| Crystal | Space group | Functional | Crystal elongation from the Wulff construction | Equilibrium crystal shape (ECS) flatness | Fraction of the Wulff shape covered by the predominant {hkl} family [%] | Mean surface energy of the equilibrium morphology [J m⁻²] | E_f of a 5 nm nanoparticle [eV/atom] | Sphericity of the Wulff shape |
|---|---|---|---|---|---|---|---|---|
| La11Ni4Ag9 | #65 | r2SCAN+rVV10 | 1.02 | 1.055 | 25 | 1.07 | -0.053 | 0.95 |
| Y5Tl3 | #193 | r2SCAN | 1 | 1.2 | 24 | 1.06 | -0.229 | 0.97 |
| MnNiSi | Pnma | r2SCAN | 1.007 | 1.04 | 34 | 1.90 | -0.349 | 0.95 |
| OsSbTe | P21/c | r2SCAN+rVV10 | 1.02 | 1.2 | 27 | 1.39 | 0.112 | 0.92 |